Simulation summary

triclinic Sr4PdTi3O12 (space group P-1), conduction electrons | HSE06 with spin–orbit coupling | Seebeck coefficient at 600 K (doping 1e+18 per cm³) -540 μV/K | Seebeck coefficient at 600 K (doping 1e+19 per cm³) -342 μV/K | Seebeck coefficient at 600 K (doping 1e+20 per cm³) -151 μV/K | Seebeck coefficient at 600 K (doping 1e+21 per cm³) -65 μV/K